formula, symmetry, system, theory, result
NiY8, No. 189, -, HSE06, DOS within ~0.2 eV of E_F 0.882 states/eV per atom
SrMgYTaO6, F-43m, -, SevenNet-0 (machine-learned potential), volume per atom 13 Å^3/atom
CdP2, No. 33, +2% (100) biaxial strain, GLLB-SC, hole effective mass m_h* harmonically averaged over directions 0.583 mₑ
RhNi5MnTa, No. 47, "uniaxial strain ∥ [010]: +1.6%, transverse dimensions constant", PET-OMat-S (machine-learned potential), "E(ε) − E(0) 3.100 meV per atom; σ (uniaxial, tension positive) 4.899 GPa"